HSE run on MgO (space group Fm-3m), N on O's site next to a vacancy of O, charge 0, spin 1/2, about C2v symmetry, nucleus: O with 6 Mg at 2.08 to 2.14 Å, 2.08 Å from the atom with the most spin, mean of 2 alike finished: principal ¹⁷O hyperfine value (smallest in size) = -11.8 MHz, principal ¹⁷O hyperfine value (middle in size) = -11.9 MHz, principal ¹⁷O hyperfine value (largest in size) = -20.2 MHz, core-polarization part of the isotropic ¹⁷O hyperfine coupling = 1.97 MHz
HSE run on monoclinic zirconium oxide, complex formed by substitutional Ga on the Zr site and an O vacancy defect, charge 0, spin 1/2, on the O site with 3 Zr at a mean 2.09 Å, about C1 symmetry, nucleus: O with 3 Zr at 2.06 to 2.17 Å, 4.58 Å from the atom with the most spin (remark: this charge is never the stable one) finished: principal ¹⁷O hyperfine value (smallest in size) = -6.53 MHz, principal ¹⁷O hyperfine value (middle in size) = -6.97 MHz, principal ¹⁷O hyperfine value (largest in size) = -21.4 MHz, core-polarization part of the isotropic ¹⁷O hyperfine coupling = 3.45 MHz
HSE run on alpha-aluminium oxide (space group No. 167), complex formed by substitutional C on the O site and substitutional Si on the Al site, charge 0, spin 1/2, about C1 symmetry, nucleus: O with 4 Al at 1.85 to 1.97 Å, 2.74 Å from the atom with the most spin finished: principal ¹⁷O hyperfine value (smallest in size) = -19.2 MHz, principal ¹⁷O hyperfine value (middle in size) = -19.2 MHz, principal ¹⁷O hyperfine value (largest in size) = -34.8 MHz, core-polarization part of the isotropic ¹⁷O hyperfine coupling = 3.75 MHz
HSE run on monoclinic hafnium dioxide, complex formed by substitutional C on the O site and substitutional Zr on the Hf site, charge +3, spin 1/2, on the O site with 3 Hf at a mean 2.08 Å, about C1 symmetry, nucleus: O with 4 Hf at 2.12 to 2.28 Å, 2.52 Å from the atom with the most spin finished: principal ¹⁷O hyperfine value (smallest in size) = -9.96 MHz, principal ¹⁷O hyperfine value (middle in size) = -10.1 MHz, principal ¹⁷O hyperfine value (largest in size) = -20.3 MHz, core-polarization part of the isotropic ¹⁷O hyperfine coupling = 2.23 MHz
HSE run on hexagonal lanthanum(III) oxide (space group No. 164), complex formed by substitutional N on the O site and substitutional Si on the La site, charge +3, spin 1/2, on the O site with 4 La at a mean 2.39 Å, about C1 symmetry, nucleus: O with 1 Si at 1.64 Å and 3 La at 2.43 to 2.59 Å, 2.75 Å from the atom with the most spin finished: principal ¹⁷O hyperfine value (smallest in size) = -1.23 MHz, principal ¹⁷O hyperfine value (middle in size) = -1.45 MHz, principal ¹⁷O hyperfine value (largest in size) = -9.66 MHz, core-polarization part of the isotropic ¹⁷O hyperfine coupling = 1.98 MHz
HSE run on alpha-quartz silicon dioxide (space group No. 154), complex formed by substitutional Ga on the Si site and substitutional Ge on the Si site, charge +1, spin 1, about C1 symmetry, nucleus: O with 2 Si at 1.59 to 1.64 Å, 4.88 Å from the atom with the most spin finished: principal ¹⁷O hyperfine value (smallest in size) = 4.79 MHz, principal ¹⁷O hyperfine value (middle in size) = 4.94 MHz, principal ¹⁷O hyperfine value (largest in size) = -14.6 MHz, core-polarization part of the isotropic ¹⁷O hyperfine coupling = 5.34 MHz
HSE run on monoclinic gallia, complex formed by substitutional Be on the Ga site and substitutional Li on the Ga site, charge 0, spin 1/2, on the Ga site with 4 O at a mean 1.84 Å and the Ga site with 4 O at a mean 1.84 Å, about C1 symmetry, nucleus: O with 1 Be at 1.65 Å and 2 Ga at 1.86 to 2.06 Å, 2.32 Å from the atom with the most spin finished: principal ¹⁷O hyperfine value (smallest in size) = -13.6 MHz, principal ¹⁷O hyperfine value (middle in size) = -14.6 MHz, principal ¹⁷O hyperfine value (largest in size) = -174 MHz, core-polarization part of the isotropic ¹⁷O hyperfine coupling = 45.7 MHz